First-principles data

Compound, Case, Theory, Remark, Result
the gas-phase protolysis Pt(CH3O)F5 + CH3OH → Pt(CH3O)2F4 + HF, -, ωB97X-D3(BJ), "a species has a lower, rearranged form", "transition-state entropy at 298 K and 1 bar relative to the separated reactants, triplet path, step 2 of 2 -149.1 J/(mol K); zero-point energy correction to the transition-state enthalpy of step 2 of 2 relative to separated reactants, triplet pathway -7.2 kJ mol⁻¹"
"NiCl2 + N2H4 → Ni(NH2)2Cl2 (gas phase, oxidative addition)", -, ωB97X-D3(BJ) (ωB97X-V for some structures), spin-contaminated, "S(TS) − S(reactants) at 298 K and 1 bar, singlet path, reactants at infinite separation -154.0 J/(mol K); zero-point energy contribution to the TS enthalpy on the singlet path relative to isolated reactants -11.8 kJ mol⁻¹"
exchange reaction WO(CH3)Cl3(g) + Al(CH3)3(g) → WO(CH3)2Cl2(g) + Al(CH3)2Cl(g), -, ωB97X-D3(BJ), -, "S(TS) − ΣS(isolated starting reactants) at 298 K and 1 bar for step 2 of 2 on the singlet path -205.4 J/(mol K); ΔZPVE (TS minus isolated reactants, singlet PES, step 2 of 2) 10.0 kJ mol⁻¹"
gas-phase ligand exchange Rh(acac)(cod) + Al(CH3)2Cl → Rh(cod)Cl + Al(acac)(CH3)2, "acac: acetylacetonate, cod: 1,5-cyclooctadiene", ωB97X-D3(BJ), -, "S(TS) − ΣS(isolated starting reactants) at 298 K and 1 bar for step 2 of 2 on the singlet path -200.1 J/(mol K); ΔZPVE (TS minus isolated reactants, singlet PES, step 2 of 2) 3.7 kJ mol⁻¹"
exchange reaction MoCl4(g) + Al(C2H5)3(g) → Mo(C2H5)Cl3(g) + Al(C2H5)2Cl(g), -, ωB97X-D3(BJ) (ωB97X-V for some structures), -, "transition-state entropy at 298 K and 1 bar relative to the separated reactants, triplet path, step 2 of 2 -202.8 J/(mol K); zero-point energy correction to the transition-state enthalpy of step 2 of 2 relative to separated reactants, triplet pathway 6.7 kJ mol⁻¹"